α-cristobalite SiO2(101) with 4.9 single silanols per nm², etch step (*O)3HfF + HF(g) + H2O(g) → (*O)2HfF2···*OH + H2O(g) (HF adding across the Hf-O back bond, with H2O as the proton's relay; Hf in place of the reacting Si atom), 1.63 nm² cell
functional: r²SCAN+rVV10
outward dipole difference per cell, μ$_{final}$ − μ$_{initial}$, between the surfaces after and before the step, with any gaseous product desorbed: -0.24 e Å

slab of Si(110) whose top-layer atoms are each capped with one H, etch step (*Si)(*SiH)2SiH + HBr(g) → (*Si)(*SiH)2SiBr + H2(g) (HBr replacing H), 1.25 nm² cell
functional: r²SCAN+rVV10
outward dipole moment of the cell at the TS relative to the unreacted surface: -0.45 e Å
transition-state Hirshfeld charge of the reacting silicon atom: 0.14 e
transition-state Hirshfeld charge of the reacting bromine atom: -0.22 e
outward dipole difference per cell, μ$_{final}$ − μ$_{initial}$, between the surfaces after and before the step, with any gaseous product desorbed: -0.12 e Å